DFT results

| Formula | Space group | Case | Functional | Result |
|---|---|---|---|---|
| HfWTi2O8 | Cm | +1.5% uniaxial strain along [010] | r2SCAN meta-GGA | density of states within about 0.4 eV of the Fermi level 0.300 states/eV per atom; energy relative to the unstrained cell 2.625 meV/atom; uniaxial stress, positive in tension 4.632 GPa |
| Ni4Mn3Al | Im-3m | - | optB88-vdW | calculated band gap 0.00 eV |